Simulation summary

| compound | space group | case | theory | remark | result |
|---|---|---|---|---|---|
| amorphous GaZnO_x (Ga/Zn = 2/1) | - | Ga atom (bonded to 5 O at 1.85 to 1.97 Å), pristine structure from quench run 8 | HSE06 on r2SCAN geometries | such values missed their lab check; a learned potential made the glass | quadrupole coupling C_Q of ⁷¹Ga -12.0 MHz |
| a single Cr adatom on bare NiSi(010), in the setting Pnma, whose b is the shortest axis | - | - | r2SCAN+rVV10 | the adatom is metastable, as it's lower once it enters or rearranges the surface; the thin slab distorts; the surface is metastable, as it has a lower form | distance to the nearest Si atom (at its lowest site) 2.43 Å; height above the clean surface's outermost atom (at its lowest site) 0.84 Å; Bader charge (at its lowest site) 0.72 e; magnitude of its Hirshfeld spin moment (at its lowest site) 3.64 μB |
| a bilayer of MoSSe (S-Mo-Se from the bottom) on MoSSe (Se-Mo-S from the bottom) sliding from AbA BcB to AbA CaC stacking | - | under a vertical pressure of 4 GPa, sites lettered from the bottom, anions in capitals | rev-vdW-DF2 | not checked against measurements; sensitive to the choice of valence shells | sliding barrier 41.46 meV per unit cell; sliding barrier per area 4.595 meV/Å²; peak interlayer shear stress 1236 MPa |
| HfO<sub>2</sub>:Pr (Pca2₁, 6.25% cation-site substitution, 1.56% of O sites vacant for charge balance) | - | no applied stress, one quasirandom Hf<sub>30</sub>Pr<sub>2</sub>O<sub>63</sub> supercell, lowest-energy route found for polarity inversion of 32 f.u., path unconstrained | r2SCAN+rVV10 | not checked against measurements | switching barrier 45.7 meV per formula unit |
| the aqueous cleavage of the Si-O bond of Si(CH3)2-O in the ring Si(CH3)2O(SiH2O) (a cluster model of a low-k organosilicate) by acid hydrolysis with H3O⁺ | - | 3 further explicit waters, etchant at 1 mol/L, associative path | ωB97M-V/SMD//B3LYP-D4 | this method missed its lab check; probably too high, as the hydronium must stay beside the bond | Gibbs energy barrier at 25 °C (largest rise from the reactants or any minimum reached first) 47.8 kJ/mol; log10 of the Eyring rate per bond in s⁻¹ (25 °C, 1 mol/L of etchant) 4.4; log10 of the second-order Eyring rate constant per bond in L mol⁻¹ s⁻¹ (25 °C, dilute limit) 4.4 |
| interstitial H in non-crystalline In-Mg oxide of metal ratio In:Mg = 5:1 | - | number of atoms: 145, sample index: 6 | HSE06 + transition-state theory with r2SCAN prefactors | a learned potential made the glass; the activation energy is too high, to judge by measurements on In-Ga-Zn oxides | log10 of the defect's diffusivity in cm²/s (charge +1, at 100 °C) -21.8; log10 of the defect's diffusivity in cm²/s (charge +1, at 200 °C) -17.5; log10 of the defect's diffusivity in cm²/s (charge +1, at 300 °C) -14.6; log10 of the defect's diffusivity in cm²/s (charge +1, at 400 °C) -12.6 |
| an adatom of Pt on free-standing monolayer 1T-ZrSe2 | - | - | r2SCAN+rVV10 | depends on the cell's size; the carrier is lower when delocalised; such values missed their lab check | transition level above valence band (+2/0) -0.38 eV; transition level below conduction band (+2/0) 1.22 eV; transition level relative to the vacuum level (+2/0) -6.37 eV |
| α-cristobalite SiO2(101) with 4.9 single silanols per nm² | - | band of the Si-O stretch of OH bonded to Si (mixed with the bend of OH bonded to Si; motion of the slab's own bonds; the lower in wavenumber of 2 such; 2 modes per cell) at the reacting site before the step O-MoOCl3* + H2O → O-MoOCl2(OH)* + HCl (earlier: MoOCl4 binds at O-H and loses Cl as HCl), 1.6 nm² cell | rev-vdW-DF2 | - | mean length of the stretching bonds 1.645 Å |
| dissociation of adsorbed HCOOH to adsorbed HCOO and H on Ir(111) with 1.9 preadsorbed acetylacetonate ligands per nm² | - | 1.61 nm² cell, acac: acetylacetonate | RPBE//rev-vdW-DF2 | not checked against measurements | reaction energy (each species adsorbed separately) -0.46 eV |
| monoclinic hafnium oxide | - | substitutional S impurity at the O site paired with a substitutional Sn impurity at the Hf site (S<sub>O</sub>–Sn<sub>Hf</sub>), charge -1, spin 1/2, on the O site with 3 Hf at a mean 2.08 Å, about C1 symmetry, nucleus: Sn with 4 O at 2.04 to 2.27 Å and 1 S at 2.38 Å, part of the defect and with the most spin | r2SCAN on HSE06 geometries | this charge is never the stable one | net spin on the atom (in its Voronoi cell) 0.338 electrons |
| non-crystalline In–Ga–Zn oxide with [In]:[Ga]:[Zn] = 4:1:1 | - | O atom (bonded to 3 In; 3.07 Å from the defect) at an O vacancy holding one H (charge -1; as H on metal; the missing O was bonded to 4 In; nearest metals In at 1.9 Å, In at 1.9 Å, In at 2.2 Å, In at 2.7 Å and In at 3.9 Å) | DFT-r2SCAN | not checked against measurements; a learned potential made the glass; it may ionize in a larger cell; metals trap two of the electrons, and in HSE06 such forms are almost never as stable as charge +1; without the cell's charged background, about 0.2 eV higher per unit of positive charge; with the core hole its sign may differ | initial-state O 1s binding-energy shift (relative to its element's mean in the defect-free film) -0.29 eV; initial-state O 1s binding-energy shift (relative to the same atom without the defect) -0.01 eV |
| bare TiN(100) | - | surface Ti atom (bonded to 5 N, and to O of the adsorbate; 0.1 Å above the adsorbate-free surface's top heavy atom) beside reacted SOCl2 (split into OS (on Ti) and 2 × Cl (on Ti)), coverage 0.86 per nm² | RPBE ΔSCF on r2SCAN+rVV10 geometries | its lab check passed, but had no case like this; other products may be lower | core-level Ti 2p3/2 binding-energy shift (relative to the substrate's own line) 0.54 eV |
| monoclinic zirconia | P2<sub>1</sub>/c | substitutional Mg impurity at the Zr site paired with a substitutional Nb impurity at the Zr site (Mg<sub>Zr</sub>–Nb<sub>Zr</sub>), charge -2, spin 1/2, about C1 symmetry, nucleus: O with 3 Zr at 2.15 to 2.26 Å and 1 Nb at 2.21 Å, 2.21 Å from the atom with the most spin | DFT-HSE06 | - | principal ¹⁷O hyperfine value (smallest in size) 3.77 MHz; principal ¹⁷O hyperfine value (middle in size) -4.32 MHz; principal ¹⁷O hyperfine value (largest in size) 4.50 MHz; core-polarization part of the isotropic ¹⁷O hyperfine coupling 0.99 MHz |
| anatase TiO2 | I41/amd | Y on Ti's site, net spin 2 μB at charge +1 and 1 μB at charge 0 | DD-r2SCAN | the same atoms are lower as another defect; from an extrapolated curve; such values missed their lab check | relaxation energy (charge +1, from the geometry of charge 0) 1.36 eV; Huang Rhys factor (charge +1, from the geometry of charge 0) 34 |
| Br-covered Si(001)-2×1 | - | neutral Pb atom on Si's site, 2.36 nm² slab cell | ωB97M-V//r2SCAN+rVV10 | r2SCAN+rVV10 missed its lab check | segregation energy from the ninth atomic layer to the top atomic layer (negative if favourable) -0.11 eV; segregation energy from the ninth atomic layer to the second atomic layer (negative if favourable) -0.16 eV; segregation energy from the ninth atomic layer to the third atomic layer (between the dimer rows) (negative if favourable) -0.25 eV; segregation energy from the ninth atomic layer to the third atomic layer (under a dimer row) (negative if favourable) 0.07 eV; segregation energy from the ninth atomic layer to the fourth atomic layer (between the dimer rows) (negative if favourable) -0.23 eV; segregation energy from the ninth atomic layer to the fourth atomic layer (under a dimer row) (negative if favourable) 0.17 eV |
| initially bare ZrN(100), after adsorbing 14.3 S per nm² | - | 0.84 nm² cell | r2SCAN+rVV10 | a rebuilt layer, which a real surface needn't reach; its electronic state is in doubt; the slab may be too thin | work function 4.93 eV; change in work function from the unmodified surface 2.64 eV |
| beta-gallium oxide | C2/m | substitutional Li impurity at the Ga site (Li<sub>Ga</sub>), charge +1, spin 3/2, on the Ga site with 4 O at a mean 1.84 Å, about Cs symmetry, nucleus: Ga with 4 O at 1.82 to 1.89 Å, 3.54 Å from the atom with the most spin, mean of 2 alike | PBEsol on HSE06 geometries | the ground state is unsure | net spin on the atom (in its Voronoi cell) -0.004 electrons |
| Ge-H cleavage, Ge(SiH<sub>3</sub>)<sub>3</sub>-H cluster for SiGe, HF<sub>2</sub>⁻ with NH<sub>4</sub>⁺, aqueous | - | 3 more waters included explicitly, 1 mol dm⁻³ etchant with its components already associated, proceeds directly with no adduct | r2SCAN-D4/SMD//B3LYP-D4 | this method missed its lab check; the change with temperature is unreliable; ωB97M-V's barriers for Ge and SiGe are far above those from measured etch rates | log10 of the Eyring rate per bond in s⁻¹ (80 °C, 1 mol/L of preassociated etchant) -6.9 |
| zircon (ZrSiO<sub>4</sub>) | - | substitutional N impurity at the O site paired with a substitutional P impurity at the Si site (N<sub>O</sub>–P<sub>Si</sub>), charge -1, spin 1/2, about C1 symmetry, nucleus: Si with 4 O at 1.61 to 1.63 Å, 3.68 Å from the atom with the most spin | DFT-HSE06 | this charge is never the stable one; the isotropic part lacks core polarization | isotropic ²⁹Si hyperfine coupling a -0.08 MHz; axial ²⁹Si hyperfine coupling b (A∥ = a + 2b) -0.59 MHz |
| clean GaSb(110) | - | reaction PH2C(CH3)3(g) → PHC(CH3)3* + H* (dissociative adsorption; PHC(CH3)3 goes to the Ga atom and H to the Sb atom) at two bonded surface atoms (bare Ga and bare Sb), 1.58 nm² cell | r2SCAN+rVV10 | - | zero-point correction to the activation barrier (from the adsorbed state) -0.13 eV; zero-point correction to the transition-state energy (relative to the separated reactants) -0.10 eV; zero-point correction to the adsorption energy before reaction 0.03 eV; zero-point correction to the reaction energy (from the separated reactants to the product) -0.05 eV |
| Si–O bond cleavage in Si(OSiH<sub>3</sub>)(OH)F-OSiH<sub>3</sub> (a cluster model of SiO<sub>2</sub>) by H<sub>2</sub>F<sub>3</sub>⁻ in aqueous solution | - | 3 additional explicit water molecules, 1 M etchant, associative mechanism | PBE0-D3(BJ)/SMD//B3LYP-D4 | this method missed its lab check | Gibbs energy of the reactant complex relative to the separated reactants (25 °C) 15.8 kJ/mol; Gibbs energy of the first transition state relative to the separated reactants (Si-F forms, 25 °C) 40.2 kJ/mol; Gibbs energy of the first intermediate relative to the separated reactants (adduct, 25 °C) 21.5 kJ/mol; Gibbs energy of the second intermediate relative to the separated reactants (adduct, 25 °C) 38.9 kJ/mol; Gibbs energy of the third transition state relative to the separated reactants (Si-O breaks, 25 °C) 44.9 kJ/mol; Gibbs energy of the product complex relative to the separated reactants (25 °C) 4.3 kJ/mol |
| Ti-substituted Pca2₁ Hf<sub>0.5</sub>Zr<sub>0.5</sub>O<sub>2</sub>, 12.5% of cation sites | - | lattice-matched to the polar phase's (001) plane under 0% biaxial strain, own minimum-energy orientation, cation disorder from a single Hf<sub>14</sub>Zr<sub>14</sub>Ti<sub>4</sub>O<sub>64</sub> SQS | HSE06 on r2SCAN+rVV10 geometries | not checked against measurements | energy relative to the polar Pca21 film 0.0 meV per formula unit |
| unpassivated clean GaN(10-10) surface | - | reaction Mg(C5H5)2(g) → MgC5H5* + C5H5* (dissociative adsorption; MgC5H5 goes to the N atom and C5H5 to the Ga atom) at two top atoms that face each other across a trough (bare Ga and bare N), 1.32 nm² slab cell | RPBE//r2SCAN+rVV10 | r2SCAN+rVV10 missed its lab check on barriers; a higher saddle may lie on the way; a lower path may exist; crowded by its periodic images; the saddle covers only a later part of the step; the saddle covers only part of the step | reverse barrier 0.04 eV |
| tantalum diboride | P6/mmm | substitutional Be impurity at the Ta site (Be<sub>Ta</sub>) | PBEsol on r2SCAN geometries | not checked against measurements | solution energy (against bulk Be and bulk Ta) 2.05 eV |
| (100) TiO<sub>2</sub>/GeO<sub>2</sub> SL (anatase) | - | 2 and 2 cation planes in turn, stress-free, space group Pmna | r2SCAN+rVV10 | not checked against measurements | effective coordination number of Ge 6; largest displacement of Ge from its ideal site 0.03 Å; largest displacement of O from its ideal site 0.05 Å |
| β-silicon nitride | - | substitutional Ge impurity at the Si site paired with a substitutional Ge impurity at the Si site (Ge<sub>Si</sub>–Ge<sub>Si</sub>), charge -1, spin 1/2, about C1 symmetry, nucleus: Ge with 4 N at 1.81 to 1.83 Å, part of the defect, 3.2 Å from the atom with the most spin | DFT-HSE06 | this charge is never the stable one; the isotropic part lacks core polarization | principal ⁷³Ge hyperfine value (smallest in size) 0.10 MHz; principal ⁷³Ge hyperfine value (middle in size) 0.13 MHz; principal ⁷³Ge hyperfine value (largest in size) -0.34 MHz |
| θ-alumina | C2/m | substitutional Mg impurity at the Al site paired with a substitutional N impurity at the O site (Mg<sub>Al</sub>–N<sub>O</sub>), lowest-energy configuration for each charge state | DFT-r2SCAN | not checked against measurements | lowest principal value of the elastic dipole (positive if it expands the crystal) (charge 0) -4.8 eV; middle principal value of the elastic dipole (positive if it expands the crystal) (charge 0) 13.9 eV; highest principal value of the elastic dipole (positive if it expands the crystal) (charge 0) 17.5 eV |
| vanadium nitride | P-6m2 | F<sub>i</sub> diffusion, fastest direction, approximately isotropic, F kicking N out of its site | r2SCAN+rVV10 + harmonic transition-state theory on rescaled r2SCAN geometries and vibrations | not checked against measurements; a lower path may have been missed; most of the impurity would be trapped at vacancies, so a measured diffusivity would be lower | log10 of the diffusivity in m²/s (100 °C) -60.6; log10 of the diffusivity in m²/s (400 °C) -36.0; log10 of the diffusivity in m²/s (800 °C) -24.6; activation energy of diffusion (Arrhenius slope at 400 °C) 4.08 eV; log10 of the diffusion prefactor D0 in m²/s (400 °C) -5.5 |
| dimolybdenum nitride | I4<sub>1</sub>/amd | substitutional Na impurity at the Mo site (Na<sub>Mo</sub>) | optB86b-vdW on r2SCAN geometries | not checked against measurements; the host's order may not be its lowest; the perfect host can distort, which makes this less sure; may not be converged with the cell's size | solution energy (against bulk Na and bulk Mo) 0.49 eV |
| amorphous GaZnO_x (Ga/Zn = 1/1) | - | Zn atom (with a share of the trapped electrons; neighbours O at 1.92, 2.05 and 2.29 Å; nearest metal Ga at 2.33 Å; 4.18 Å from the defect) at interstitial H (charge -1; as a hydroxyl; nearest metals Zn at 2.4 Å, Zn at 2.4 Å, Zn at 2.5 Å, Zn at 2.6 Å and Ga at 2.7 Å) | r2SCAN ΔSCF | not checked against measurements; a learned potential made the glass; metals trap two of the electrons; includes a lasting rearrangement of the glass; without the cell's charged background, about 0.2 eV higher per unit of positive charge | core-level Zn 2p binding-energy shift (relative to its element's mean in the defect-free film) -0.09 eV |
| saddle point for the gas-phase InCl<sub>3</sub> + SiH<sub>2</sub>I<sub>2</sub> → InCl<sub>2</sub>I + SiH<sub>2</sub>ClI ligand-exchange reaction | - | S = 0 pathway | ωB97X-D3(BJ) | - | In-Cl distance (breaking bond) 2.49 Å; In-Cl Mayer bond order (breaking bond) 0.52; Si-I distance (breaking bond) 2.75 Å; Si-I Mayer bond order (breaking bond) 0.64; In-I distance (forming bond) 2.69 Å; In-I Mayer bond order (forming bond) 0.70 |
| bulk CdF2 | Fm-3m | etch reaction CdF2(s) + 2 Hacac(g) → Cd(acac)2(g) + 2 HF(g) | HSE06-D3(BJ)//r2SCAN+rVV10 | only r2SCAN+rVV10 has a lab check's verdict | overall reaction energy per atom removed 2.11 eV |